Crystal  System  Theory  Remark  Al 2p3/2 XPS binding energy referred to the vacuum level of the surface before adsorption and calibrated to a single measured peak [eV]
a-Al2O3 with F coverage of 7.2 nm⁻²  surface Al atom (bonded to F and 3 O; 1.6 Å below the adsorbate-free surface's top heavy atom) beside intact adsorbed aniline, coverage 0.90 × 10¹⁴ cm⁻²  PBEsol ΔSCF on r2SCAN+rVV10 geometries  its lab check passed, but had no case like this; one small patch, and a learned potential made the glass; the surface is metastable, as it has a lower form; its calibration, in a metal, may not carry over; a bond of the surface opens  80.86